Crystal & Case & Method & Remark & ε(+2/+1) − E_v [eV] \\
\hline
amorphous tin-oxygen (33.3 at.% Sn and 66.7 at.% O) & W_Sn, mean of the individual site values & DFT (r2SCAN) & the same calculation in HSE06 failed its lab check; a learned potential made the glass; only 2 of 6 sites gave a value & 1.77 \\